When the rhombohedral InSe(0001)/cubic GaAs(111)B interface is calculated with r2SCAN+rVV10 with HSE06 band edges, the valence offset (film less substrate) is -1.40 eV and the conduction offset (film less substrate) is -1.58 eV.

When Al0.1875Ga0.8125N/AlN on In0.125Al0.875N(10−10) is calculated with HSE06 with spin–orbit coupling (remark: this method failed a lab check: barrier for holes), the hole barrier from the first layer into the second is 0.734 eV.

When a film of TaN(10-10) [P-6m2] on tetragonal AgInS2(110), lattice match 3 is calculated with r2SCAN+rVV10 (remark: this method failed a lab check: work of separation), the work of separation is 0.376 J/m².

We ran r2SCAN+rVV10 on a film of cubic Co2MnSi(110) on tetragonal SnO(001) and found that its shortest distance across is 2.41 Å and its interface dipole is 0.868 eV.

When a film of antiferroelectric PbZrO3(001) on orthorhombic RuP2(101) is calculated with r2SCAN+rVV10, the work of separation is 1.70 J/m², the shortest distance across is 1.69 Å and the interface dipole is -1.60 eV.

We ran DFT (r2SCAN) on Ni on an a-Al2O3 substrate (remark: a learned potential made the glass) and found that its work function of the parted electrode is 4.39 eV and its unrelaxed work of separation is 1.66 J/m².

We ran r2SCAN+rVV10 with HSE06 band edges on the monoclinic Sr2B2O5(001)/M'-type GdTaO4(001) interface (remark: 4f levels left out) and found that its valence offset (film less substrate) is -0.0419 eV and its conduction offset (film less substrate) is 0.523 eV.

When P-3m1 Sc2C(0001) on I-42d AgAlSe2(101) is calculated with r2SCAN+rVV10, the shortest distance across is 2.72 Å and the interface dipole is -0.240 eV.